{"formula": "product complex of the vapor-phase ligand redistribution WO(CH3)2F2 + Al(CH3)3 → WO(CH3)3F + Al(CH3)2F", "case": "S = 0", "xc": "ωB97X-V", "d(F–Al) of the additional bond between the reactants [Å]": 1.82, "F–Al Mayer BO (additional inter-reactant bond)": 0.58, "sum of Hirshfeld atomic charges Σq over the fragment from reactant 1 [e]": -0.03}